{"compound": "bond scission of adsorbed CCH2CH2CO that gives CCHCH2CO* and H* on ruthenium (0001)", "method": "harmonic transition-state theory on optB88-vdW//rev-vdW-DF2", "remark": "the same calculation in rev-vdW-DF2 missed its lab check on barriers", "lg(k_fwd/s⁻¹) at 200 °C": 7.9, "lg(k_fwd/s⁻¹) at 300 °C": 8.8, "lg(k_fwd/s⁻¹) at 400 °C": 9.4, "common logarithm of the rate constant of the back reaction in s⁻¹ per site, at 300 °C and unit coverages": 8.1}